r²SCAN + Boltzmann transport with a constant mean free path predicts that Ca2Pd3Sb4 (I4/mmm) (r2SCAN structure) (remark: not checked against measurements) has a three-axis average of the transverse orbital MR at a field-mean free path product of 100 T nm of 4.6 %, a three-axis average of the transverse orbital MR at a field-mean free path product of 1000 T nm of 87 %, an orbital magnetoresistance with field parallel to current (average of three axes, B times mean free path = 100 T nm) of 1.5 % and an orbital magnetoresistance with field parallel to current (average of three axes, B times mean free path = 1000 T nm) of 16 %.
HSE06 + Boltzmann transport with a constant mean free path gives Sc2Ni (Fd-3m) (r2SCAN structure) (remark: not checked against measurements) a three-axis average of the transverse orbital MR at a field-mean free path product of 100 T nm of 1.9 %, a three-axis average of the transverse orbital MR at a field-mean free path product of 1000 T nm of 37 %, an orbital magnetoresistance with field parallel to current (average of three axes, B times mean free path = 100 T nm) of 1.1 % and an orbital magnetoresistance with field parallel to current (average of three axes, B times mean free path = 1000 T nm) of 17 %.
LAK + Boltzmann transport with a constant mean free path gives SrZn5 (P6/mmm) (r2SCAN structure) (remark: not checked against measurements) a three-axis average of the transverse orbital MR at a field-mean free path product of 100 T nm of 2.6 %, a three-axis average of the transverse orbital MR at a field-mean free path product of 1000 T nm of 58 %, an orbital magnetoresistance with field parallel to current (average of three axes, B times mean free path = 100 T nm) of 1.0 % and an orbital magnetoresistance with field parallel to current (average of three axes, B times mean free path = 1000 T nm) of 17 %.
r²SCAN+SOC + Boltzmann transport with a constant mean free path predicts that MoCoB (Pnma) (r2SCAN structure, axes b < a < c) (remark: not checked against measurements) has a three-axis average of the transverse orbital MR at a field-mean free path product of 100 T nm of 2.4 %, a three-axis average of the transverse orbital MR at a field-mean free path product of 1000 T nm of 65 %, an orbital magnetoresistance with field parallel to current (average of three axes, B times mean free path = 100 T nm) of 0.56 % and an orbital magnetoresistance with field parallel to current (average of three axes, B times mean free path = 1000 T nm) of 11 %.
LAK + Boltzmann transport with a constant mean free path gives B2 ScCu (r2SCAN structure) (remark: not checked against measurements) a three-axis average of the transverse orbital MR at a field-mean free path product of 100 T nm of 0.88 %, a three-axis average of the transverse orbital MR at a field-mean free path product of 1000 T nm of 19 %, an orbital magnetoresistance with field parallel to current (average of three axes, B times mean free path = 100 T nm) of 0.30 % and an orbital magnetoresistance with field parallel to current (average of three axes, B times mean free path = 1000 T nm) of 6.1 %.
r²SCAN + Boltzmann transport with a constant mean free path gives ZrNiH3 (Cmcm) (r2SCAN structure, axes a < c < b) (remark: not checked against measurements) a three-axis average of the transverse orbital MR at a field-mean free path product of 100 T nm of 0.58 %, a three-axis average of the transverse orbital MR at a field-mean free path product of 1000 T nm of 21 %, an orbital magnetoresistance with field parallel to current (average of three axes, B times mean free path = 100 T nm) of 0.15 % and an orbital magnetoresistance with field parallel to current (average of three axes, B times mean free path = 1000 T nm) of 5.7 %.
r²SCAN + Boltzmann transport with a constant mean free path gives Na2HgPb (Cmcm) (r2SCAN structure, axes c < b < a) (remark: not checked against measurements) a three-axis average of the transverse orbital MR at a field-mean free path product of 100 T nm of 6.4 %, a three-axis average of the transverse orbital MR at a field-mean free path product of 1000 T nm of 160 %, an orbital magnetoresistance with field parallel to current (average of three axes, B times mean free path = 100 T nm) of 2.5 % and an orbital magnetoresistance with field parallel to current (average of three axes, B times mean free path = 1000 T nm) of 32 %.
r²SCAN + Boltzmann transport with a constant mean free path gives hexagonal BaTiS3 (P63/mmc) (r2SCAN structure) (remark: not checked against measurements; its Fermi surface is small, so slight doping could change this greatly; it has a gap, or nearly one, in some functional, so may be no metal) a three-axis average of the transverse orbital MR at a field-mean free path product of 100 T nm of 4.9 %, a three-axis average of the transverse orbital MR at a field-mean free path product of 1000 T nm of 170 %, an orbital magnetoresistance with field parallel to current (average of three axes, B times mean free path = 100 T nm) of 1.9 % and an orbital magnetoresistance with field parallel to current (average of three axes, B times mean free path = 1000 T nm) of 13 %.
r²SCAN+SOC + Boltzmann transport with a constant mean free path gives SrGe2 (P-3m1) (r2SCAN structure) (remark: not checked against measurements) a three-axis average of the transverse orbital MR at a field-mean free path product of 100 T nm of 3.3 %, a three-axis average of the transverse orbital MR at a field-mean free path product of 1000 T nm of 160 %, an orbital magnetoresistance with field parallel to current (average of three axes, B times mean free path = 100 T nm) of 1.5 % and an orbital magnetoresistance with field parallel to current (average of three axes, B times mean free path = 1000 T nm) of 40 %.
PBEsol + Boltzmann transport with a constant mean free path predicts that ZrPd2 (I4/mmm) (r2SCAN structure) (remark: not checked against measurements; the lattice has imaginary phonons at 295 K in one or more functionals) has a three-axis average of the transverse orbital MR at a field-mean free path product of 100 T nm of 0.98 %, a three-axis average of the transverse orbital MR at a field-mean free path product of 1000 T nm of 33 %, an orbital magnetoresistance with field parallel to current (average of three axes, B times mean free path = 100 T nm) of 0.39 % and an orbital magnetoresistance with field parallel to current (average of three axes, B times mean free path = 1000 T nm) of 16 %.
r²SCAN + Boltzmann transport with a constant mean free path gives C15 NbBe2 (r2SCAN structure) (remark: not checked against measurements) a three-axis average of the transverse orbital MR at a field-mean free path product of 100 T nm of 2.0 %, a three-axis average of the transverse orbital MR at a field-mean free path product of 1000 T nm of 57 %, an orbital magnetoresistance with field parallel to current (average of three axes, B times mean free path = 100 T nm) of 0.96 % and an orbital magnetoresistance with field parallel to current (average of three axes, B times mean free path = 1000 T nm) of 18 %.
LAK + Boltzmann transport with a constant mean free path predicts that LuPtSi (Pnma) (r2SCAN structure, axes b < a < c) (remark: not checked against measurements) has a three-axis average of the transverse orbital MR at a field-mean free path product of 100 T nm of 2.3 %, a three-axis average of the transverse orbital MR at a field-mean free path product of 1000 T nm of 47 %, an orbital magnetoresistance with field parallel to current (average of three axes, B times mean free path = 100 T nm) of 1.4 % and an orbital magnetoresistance with field parallel to current (average of three axes, B times mean free path = 1000 T nm) of 25 %.